Calculated properties

MS2 run on Ag3Au3Sn2 (P-6m2), bismuth substitutional on tin (Bi_Sn) (site 2 of 2), site fraction 1/6 finished: density of states within about 0.4 eV of the Fermi energy = 0.280 states/eV per atom
DFT-PBE run on scandium orthoaluminate (C2/m) (remark: doubtful) finished: electron band mass = 1.45 m0
PBE+D3(BJ) run on ZrSnS4 (P2/m), 2D slab, N = 2 layers (remark: doubtful: the gap is so narrow that the bands may be inverted) finished: mh* (harmonic average over directions) = 0.331 m0
hybrid DFT (HSE06) run on baddeleyite titanium(IV) oxide, (001)-oriented surface, 9.9 Å thick finished: EA = 4.34 eV; vs experiment: TiO2 (rutile, P42/mnm): electron affinity 4 eV (single crystal, vacuum-reduced n-type, derived using Au work function 4.9 eV, Au Schottky barrier height)
DFT-PBEsol run on Cd2SSe (P3m1), gallium substitutional on cadmium (Ga_Cd) (next to 1 S and 3 Se), dopant: Ga, 6.25% finished: unit-cell parameter a = 4.214 Å, c-axis length = 13.76 Å, ⟨d⟩ from the doped site to its 4 NNs = 2.447 Å, volume change per atom = -0.167 %
PW91+U run on MnAl2O4 spinel (Fd-3m) finished: calculated maximum gap around the Fermi energy = 3.436 eV, calculated E_gap (HOMO-LUMO) = 3.436 eV
DFT-PBE run on Ge3Si3N8 (P-6), neutral nitrogen vacancy defect (Vac_N) (next to 3 Ge), supercell size: 28 atoms finished: M_tot per cell = 1 μB, maximum site-projected spin moment = 0.235 μB
DFT-PBE run on Pd4ZnAl (Pmn21), (100)-oriented surface, 8.1 Å thick finished: electron work function = 4.50 eV
DFT (r2SCAN) run on TiPN3 (Amm2) finished: GH = 65.93 GPa, polycrystalline Young's modulus (Hill) = 177.3 GPa, Poisson's ratio from the Hill-averaged bulk and shear moduli = 0.344, polycrystalline longitudinal sound velocity = 9.392 km s⁻¹, speed of sound (shear waves, polycrystal) = 4.574 km s⁻¹, elastic-constant Debye temperature TD = 655.1 K
DFT-PBE run on ZrSn2GeO8 (I-4) finished: crystallographic density Dx = 6.483 g/cc, avg. NN distance rNN = 1.951 Å, unit-cell parameter a = 5.037 Å, c-axis length = 10.69 Å, average nearest-neighbor distance around Zr (CN = 4) = 2.091 Å, average nearest-neighbor distance around Sn (CN = 4) = 2.117 Å
DFT-PBE run on SnSi3 (R3m), (11-20)-oriented surface, d_slab = 8.1 Å, hydrogen termination finished: EA = 3.50 eV
PBE+D4 run on zinc-blende indium mononitride, (110)-oriented surface, 7.1 Å thick (remark: doubtful: it includes the strain energy of another functional's geometry) finished: γ_surf = 1.55 J/m²
GFN1-xTB (tight binding) run on SnSi3Ge4 (R3m), neutral germanium vacancy defect (Vac_Ge) (site 3 of 4), supercell size: 32 atoms finished: density of states within about 0.4 eV of the Fermi energy = 0.310 states/eV per atom
DFT-PBE run on SrHfRu2Ge2 (Pmn21), (100)-oriented surface, 6.6 Å thick finished: avg. NN distance rNN = 2.571 Å, geometric slab thickness excluding atomic radii = 5.327 Å, shortest nearest-neighbor distance = 2.417 Å
DFT (r2SCAN) run on Cd2HfZrO6 (R3) (remark: doubtful: it includes the strain energy of another functional's geometry) finished: formation energy per atom = -2.80 eV/atom
PBE+D3(BJ) run on SnGeS4, Al substituting for Ge in a sheet, 25% Al finished: calculated maximum gap around the Fermi energy = 0.990 eV, calculated E_gap (HOMO-LUMO) = 0.000 eV